Computed values

crystal & case & functional & remark & result \\
\hline
Ir(acac)(CO)2 adsorbed on Ir(211) precovered with 6.6 CH3 per nm² & 1.82 nm² cell, acac: acetylacetonate & rev-vdW-DF2 & - & shortest bond between an Ir atom of the adsorbate and an Ir atom of the surface 2.61 Å; shortest C–Ir bond length between adsorbate and surface 1.99 Å; shortest O–Ir bond length between adsorbate and surface 2.01 Å; maximum C–C bond distance in the adsorbate 1.50 Å; longest C–O bond in the adsorbed species 1.33 Å; Ir–O bond length in the adsorbate 2.14 Å \\
the reaction CH3OH* → CH3O* + H* on Mo(110) precovered with 10.7 O per nm² & 1.12 nm² cell & RPBE//rev-vdW-DF2 & the layer has a lower arrangement that the search missed & activation energy from the adsorbed reactant 0.79 eV; transition-state destabilisation relative to the clean surface, both energies referenced to the gas (positive = less stable) 0.41 eV \\